Simulation summary

## monoclinic beryllium polyphosphate (#15)
r2SCAN+rVV10 results
ρ: 1.99 g/cm3
energy relative to the most stable decomposition products: 44 meV atom⁻¹
crystal binding energy relative to isolated atoms: 5.61 eV per atom

## monoclinic PrSCl (#14)
PBE results
ρ: 4.06 g/cm3
energy relative to the most stable decomposition products: -19 meV atom⁻¹

## monoclinic Cu2O(SeO4) (#12)
r2SCAN+rVV10 results
ρ: 4.79 g/cm3
energy relative to the most stable decomposition products: 25 meV atom⁻¹
crystal binding energy relative to isolated atoms: 3.88 eV per atom

## RuBe2 (P-62m)
r²SCAN results
ρ: 6.26 g/cm3
crystal binding energy relative to isolated atoms: 4.61 eV per atom
DOS(EF): 0.459 per eV per atom